First-principles data

[r2SCAN+rVV10] bare TiN(100), surface Ti atom (bonded to 5 N, and to Cl of the adsorbate; 0.1 Å above the adsorbate-free surface's top heavy atom) beside the adsorbed product of the step BCl3 → BCl2* + Cl*, coverage 0.86 per nm² (remark: the product may have lower forms): shortest Ti-N bond distance = 2.11 Å, d_max(Ti–N) = 2.21 Å, titanium–chlorine bond distance to the adsorbate = 2.33 Å